crystal, symmetry, case, method, result
tetragonal K2UO4(001) surface, I4/mmm, t_film = 19.8 Å, MACE-MPA-0 (machine-learned potential), surface energy 0.16 J/m²
monoclinic Cu2C2N2SeS, Cm, -, PET-OMAD-S (machine-learned potential), volume 17.8 Å³ per atom